Computed values

Compound & Symmetry & Method & Remark & Result \\
\hline
Sn$_6$SSe$_3$Te$_2$ & #156 & PET-OMAD-S (machine-learned potential) & - & C44 44.92 GPa; Poisson's ratio (Voigt–Reuss–Hill average) 0.280; polycrystalline P-wave velocity 3.616 km/s; transverse sound velocity v$_t$ of the polycrystalline aggregate 1.998 km/s; Debye characteristic temperature from elastic data 220.1 K \\
Sr$_3$NiN$_2$O & #123 & DFT (LDA) & not the ground state & density of states within about 0.2 eV of the Fermi energy 0.389 states/eV per atom; DOS spin polarization near E$_F$ 3.34 %; largest local spin magnetic moment μ$_{spin}$ 0.770 μ_B \\